Computed values

## gaseous PdH, name: palladium monohydride
ωB97M-V//ωB97X-D3(BJ) results
ground-state multiplicity: 2

## amorphous ternary oxide containing indium and gallium in a mole ratio of 3 to 1, O atom (neighbours Ga at 1.80 Å (which has 3 O), In at 2.20 Å (6 O), In at 2.22 Å (6 O); 2.91 Å from the defect) at an O vacancy (charge +1; the missing O was bonded to 1 In and 2 Ga; nearest metals Ga at 1.7 Å, In at 2.1 Å, Ga at 2.4 Å, Ga at 2.7 Å and Ga at 3.5 Å)
DFT-r2SCAN results
remark: not checked against measurements; a learned potential made the glass; this form is never the stable one in HSE06
contact hyperfine parameter for O-17: -50.4 MHz
principal ¹⁷O HFCC (smallest in magnitude): -29.3 MHz
principal value of A(¹⁷O) with the second-largest magnitude: -30.0 MHz
largest-magnitude principal value of the ¹⁷O hyperfine tensor: -91.9 MHz